DFT results

Formula & Space group & System & Theory & Remark & Result \\
\hline
bixbyite In2O3 & Ia-3 & N on O's site next to a vacancy of O & PBE0 & the host may rearrange around N_O–v_O(+6); N_O–v_O(+6) may not be converged; the host may rearrange around N_O–v_O(+4) & (6+/4+) transition level above the valence band 0.84 eV \\
Nd10S19 & P4_2/n & Br-on-S substitution (Br(S)), 2a position with (x, y, z) = (0.25, 0.25, 0.25) & r2SCAN with HSE06 band edges & 4f levels left out & (+/0) donor level above the valence band 1.17 eV; (+/0) donor level below the conduction band 0.02 eV \\
Y2ZnS4 & Pnma & Zr on Y's site, site 4a at 0 0 0 & DD-RSH-CAM & - & (+/0) donor level above the valence band 2.80 eV; (+/0) donor level below the conduction band 1.17 eV; (0/-) acceptor level above the valence band 3.69 eV; (0/-) acceptor level below the conduction band 0.28 eV \\
InGaZnO4 & P2/m & F–Si defect pair (F(i)–Si(Ga)), long-range-ordered alloy & PBE0 & Si_Ga–F_i(+2) can rearrange into a lower defect; Si_Ga–F_i can rearrange into a lower defect; the host may rearrange around Si_Ga–F_i(+2) & (2+/+) double donor level above the valence band 0.52 eV \\
Y2ZnO4 & C2/m & Mg-on-Y substitution (Mg(Y)), Wyckoff position 4i (0.11, 0, 0.45) & r2SCAN with HSE06 band edges & - & (0/-) acceptor level above the valence band 1.18 eV; (0/-) acceptor level below the conduction band 3.45 eV \\
1T-TiS2 & P-3m1 & Cl on S's site & HSE06 & - & (+/0) donor level above the valence band 0.62 eV; (+/0) donor level below the conduction band 0.00 eV \\
PrErH2Cl4 & P-6m2 & Mg-on-Pr substitution (Mg(Pr)) & HSE06 & 4f levels left out & (+/-) transition level above the valence band 2.11 eV; (+/-) transition level below the conduction band 2.89 eV \\
Ga7Se10 & R32 & P on Se's site, site 18f at 0.03 0.47 0.39 & HSE06 & further charges may be stable & (+/-) transition level above the valence band 0.61 eV; (+/-) transition level below the conduction band 1.95 eV \\
ordered Hf0.5Zr0.5O2 & Pc & Ti–Al defect pair (Ti(Hf)–Al(Hf)), long-range-ordered alloy & PBE0 & Al_Hf–Ti_Hf can rearrange into a lower defect & (0/-) acceptor level above the valence band 1.44 eV; (-/2-) double acceptor level above the valence band 4.31 eV; (2-/3-) triple acceptor level above the valence band 5.61 eV \\
pre-perovskite PbTiO3 & I4/m & O vacancy, site 8h at 0.26 0.55 0 & HSE06 & - & (2+/+) double donor level above the valence band 2.77 eV; (2+/+) double donor level below the conduction band 0.75 eV; (+/0) donor level above the valence band 2.97 eV; (+/0) donor level below the conduction band 0.55 eV; (0/-) acceptor level above the valence band 3.08 eV; (0/-) acceptor level below the conduction band 0.44 eV \\
Zn2GeSiP4 & I-4 & Zn vacancy, site 2c at 0 0.5 0.25 & r2SCAN with HSE06 band edges & further charges may be stable & (2+/2-) transition level above the valence band 0.44 eV; (2+/2-) transition level below the conduction band 1.45 eV \\
ordered In0.5Ga1.5O3 & P-1 & Si-on-Ga substitution (Si(Ga)), Wyckoff position 2i (0.11, 0.17, 0.71) & HSE06 & - & (+/0) donor level above the valence band 3.73 eV; (+/0) donor level below the conduction band 0.03 eV \\